Simulation summary

crystal & symmetry & system & functional & remark & result \\
\hline
AlH(CH₃)(ads) on (Al,Ni)-terminated NiAl(110) with CH₂CHCH₂(ads) already present at 3.2 nm⁻² & - & in-plane cell area 0.94 nm² & RPBE//rev-vdW-DF2 & the same calculation in rev-vdW-DF2 missed its lab check on clean surfaces & ΔEf vs. Al(s) and CH₄(g) 0.02 eV; adsorption energy difference from the bare surface (positive if weaker) 0.13 eV \\
non-crystalline Al₂O₃ carrying 7.2 OH per nm² of surface & - & surface Al atom (bonded to 5 O, and to O of the adsorbate; 1.9 Å below the adsorbate-free surface's top heavy atom) beside intact adsorbed Hf(OEt)4, adsorbate coverage of 0.45 per nm² & HSE06 ΔSCF on r²SCAN+rVV10 geometries & its lab check passed, but had no case like this; one small patch, and a learned potential made the glass; the surface is metastable, as it has a lower form; a bond of the surface opens & Al 2p3/2 relative binding energy (substrate line set to zero) 0.18 eV \\
IGZO & P2/m & fluorine–tungsten defect pair (Fᵢ–W_In), Ga and Zn ordered in rows, charge +1, spin 1/2, on the In site with 6 O at a mean 2.19 Å, about Cs symmetry, nucleus: In with 6 O at 2.12 to 2.32 Å, 3.32 Å from the atom with the most spin, mean of 2 alike & DD-PBE0 on HSE06 geometries & sensitive to the k-mesh; rough, as it's sensitive to the k-mesh; the isotropic part lacks core polarization & Fermi contact hyperfine parameter a of ¹¹⁵In 19.7 MHz; ¹¹⁵In dipolar hyperfine coupling T (A∥ = A_iso + 2T) 0.51 MHz \\
a free-standing (101) film of 8 cation layers cut from polar orthorhombic (Pca21) Hf0.5Zr0.5O2 & - & polar axis c, Hf and Zr in alternate planes, with 1 × (3 O replaced by 2 N) on each face per 37 Å² cell, faces named by its polarization as cut & one-shot HSE06 on r²SCAN+rVV10 orbitals and geometries & not checked against measurements; the film left that phase as it relaxed, and what it became depends on the search; the bare film is only metastable & substitution energy relative to the bare film per 3 O replaced with 2 N, with NH₃ as reactant and H₂O as product (negative if favourable) 3.542 eV \\
ferroelectric orthorhombic hafnium oxide & - & nitrogen–lanthanum defect pair (N_O–La_Hf), charge +1, at a 3-fold site of O, C1 symmetry, local vibrational mode: the only one, mainly a stretch of O-N & HSE06 at r²SCAN's lattice & its lab check passed, but had no case like this & harmonic frequency 1090 cm^-1 \\
bare Ta(110) slab & - & surface Ta atom (bonded to H and 10 Ta; level with the adsorbate-free surface's top heavy atom; one of 2 alike) beside reacted SiHCl3 (split into ClSi (on Ta), H (on Ta) and 2 × Cl (on Ta)), adsorbate coverage of 0.81 per nm² & r²SCAN ΔSCF on r²SCAN+rVV10 geometries & its lab check passed, but had no case like this; other products may be lower & Ta 4f7/2 binding energy (referenced to the Fermi level, calibrated to one measured line) 21.88 eV; Ta 4f7/2 relative binding energy (substrate line set to zero) 0.31 eV; Ta 4f7/2 XPS shift due to initial-state effects, measured from the substrate's own peak 0.41 eV; final-state (screening) contribution to the Ta 4f7/2 binding energy shift from the substrate line -0.10 eV \\
wurtzite CdSe (P6₃mc) containing 1.1×10²¹ cm⁻³ of Al on the Cd site (6.25% substitution) & - & periodically arranged neutral impurities, cell dimensions from r2SCAN+rVV10 for the undoped crystal, no spin-orbit interaction & HSE06 on r²SCAN geometries & not checked against measurements & ΔE_VBM (doped minus undoped, host cores aligned) -0.080 eV; valence-band-edge spectral weight after doping 86 %; Al character of the VBM 0.1 %; change in CBM energy due to doping, with the host atom cores as reference -0.228 eV; band-unfolding weight of the CBM state 96 %; Al share of the CB edge 4.3 % \\
amorphous In-Ga-Zn oxide (In:Ga:Zn = 4:1:1) & - & O atom (bonded to 2 In, 1 Ga and 1 Zn at 1.85 to 2.39 Å), defect-free, quenched sample 5 & LAK on r²SCAN geometries & such values missed their lab check; a learned potential made the glass & nuclear quadrupole coupling constant C_Q of ¹⁷O 3.70 MHz \\
gas-phase reaction Al(CH₃)(OH)Cl + H₂O → Al(OH)₂Cl + CH₄ & - & - & ωB97M-V//ωB97X-D3(BJ) & this method missed its lab check on activation energies & H(TS) − H(separated reactants) at 298 K on the singlet (S = 0) surface -5.6 kJ mol⁻¹ \\
polar orthorhombic Hf₀.₅Zr₀.₅O₂ (space group 29) with cation-site Ba at 6.25% and compensating O vacancies on 3.12% of the O sublattice & - & Hf₁₅Zr₁₅Ba₂O₆₂ SQS (one configuration), (001) film, in-plane strain 0% biaxial, single domain, long axis labelled 1, polarization axis labelled 3 with its sense taken from the fluorite parent & DFT (r2SCAN) & not checked against measurements & stiffness tensor element c11 329 GPa; stiffness tensor element c22 325 GPa; stiffness tensor element c33 340 GPa; stiffness tensor element c23 106 GPa; stiffness tensor element c13 96 GPa; stiffness tensor element c12 117 GPa \\
ligand exchange between RhF₆ and SiH₃N(CH₃)₂ to give Rh(N(CH₃)₂)F₅ and SiH₃F in the gas phase & - & - & transition-state theory with Eckart tunneling on PW6B95-D3(BJ)//ωB97X-D3(BJ) & not checked against measurements; in ωB97M-V at 300 °C it's limited by collisions, so only an upper bound; needs a change of spin, so may be far slower; overstated, as the saddle lies below the reactants; a path in another spin may be far faster & lg(k/cm³ molecule⁻¹ s⁻¹) for reaction on the quartet spin surface at 100 °C and p → ∞ -9.5; lg(k/cm³ molecule⁻¹ s⁻¹) for reaction on the quartet spin surface at 200 °C and p → ∞ -9.5; lg(k/cm³ molecule⁻¹ s⁻¹) for reaction on the quartet spin surface at 300 °C and p → ∞ -9.4; lg(k/cm³ molecule⁻¹ s⁻¹) for reaction on the quartet spin surface at 400 °C and p → ∞ -9.4 \\
(111)-oriented bixbyite Y₂O₃ with a bare surface & - & O atom (in CHO2; bonded to C, and to Y of the surface) of reacted HCOOH (split into CHO2 (on Y) and H (on O)), adsorbate coverage of 0.52 per nm² & HSE06 ΔSCF on r²SCAN+rVV10 geometries & its lab check passed, but had no case like this; other products may be lower; less sure, as electrons probably drifted into a level that the hole pulls down & BE(O 1s) relative to E_vac of the surface prior to adsorption (single-line experimental calibration) 537.11 eV; O 1s relative binding energy (substrate line set to zero) 3.36 eV \\